Computed values

CuGaPCl (space group R3m) (+4.5% uniaxial strain along [0001], other dimensions held) was studied in DFT (PBE), where its mean distance to the nearest neighbour equals 2.331 Å, its shortest distance from P to its first shell of neighbours equals 2.219 Å and its longest distance from P to its first shell of neighbours equals 2.342 Å.

Within DFT (PBEsol), a two-dimensional (2D) nanosheet of MoSSe (+2% uniaxial strain in its plane, at right angles to a shortest lattice vector, other dimensions held) is found to have a mean distance to the nearest neighbour of 2.437 Å, a height between the outermost atoms of 3.202 Å, a shortest distance from S to its first shell of neighbours of 2.400 Å and a longest distance from S to its first shell of neighbours of 2.413 Å.

Within DFT (PBEsol), Pb2ZrTiO6 (space group Amm2) (+4.5% biaxial strain in the (001) plane, other dimensions held) is found to have a mean distance to the nearest neighbour of 2.027 Å, a shortest distance from Pb to its first shell of neighbours of 2.329 Å and a longest distance from Pb to its first shell of neighbours of 2.722 Å.

Within DFT (PBEsol), a sheet of AsNbSe4 is found to have a mean distance to the nearest neighbour of 2.527 Å, a height between the outermost atoms of 3.416 Å, a lattice constant a of 3.454 Å, a lattice constant b of 6.324 Å and a mean distance from the Se site to its first shell of neighbours of 2.585 Å.

Within DFT (PBEsol), ordered Mg₀.₃₇₅Cd₀.₆₂₅O (space group Pm) (on the lattice of Mg3Zn5O8) is found to have a mean distance to the nearest neighbour of 1.947 Å and a mean distance from the Cd site to its 4 nearest neighbours of 2.093 Å.

Within DFT (PBEsol), Gd₂SiMoO₈ (space group I4̄) (+1.5% biaxial strain in the (001) plane, other dimensions held) is found to have a mean distance to the nearest neighbour of 1.838 Å, a shortest distance from O to its first shell of neighbours of 1.680 Å and a longest distance from O to its first shell of neighbours of 1.786 Å.

Ni₃N₄ (space group Fd3̄m) (on the lattice of Ni3O4) was studied in DFT (PBEsol), where its mean distance to the nearest neighbour equals 1.873 Å and its mean distance from the N site to its 4 nearest neighbours equals 1.916 Å.

Within DFT (PBE), RhCo₃ (space group Pmm2) (+3% uniaxial strain along [001], other dimensions held) is found to have a mean distance to the nearest neighbour of 2.540 Å, a shortest distance from Co to its first shell of neighbours of 2.527 Å and a longest distance from Co to its first shell of neighbours of 2.713 Å.

ordered Mg₀.₅Zn₀.₅O (space group Pmma) (+2% biaxial strain in the (100) plane, other dimensions held) was studied in PBE+D3(BJ), where its mean distance to the nearest neighbour equals 2.041 Å, its shortest distance from O to its first shell of neighbours equals 2.033 Å and its longest distance from O to its first shell of neighbours equals 2.159 Å.

Pb₃Hg₂Te₅ (space group C2/m) (+2.4% biaxial strain in the (100) plane, other dimensions held) was studied in DFT (PBEsol), where its mean distance to the nearest neighbour equals 3.135 Å, its shortest distance from Pb to its first shell of neighbours equals 3.193 Å and its longest distance from Pb to its first shell of neighbours equals 3.245 Å.

Within DFT (r2SCAN), ordered Hf₀.₅Zr₀.₅N (space group C2) (on the lattice of HfNbN2) is found to have a mean distance to the nearest neighbour of 2.210 Å and a mean distance from the Zr site to its 6 nearest neighbours of 2.258 Å.

ordered Ga₀.₅Al₀.₅Bi (space group P4̄m2) (+2% uniaxial strain along [001], other dimensions held) was studied in DFT (PBE), where its mean distance to the nearest neighbour equals 2.808 Å, its shortest distance from Bi to its first shell of neighbours equals 2.807 Å and its longest distance from Bi to its first shell of neighbours equals 2.812 Å.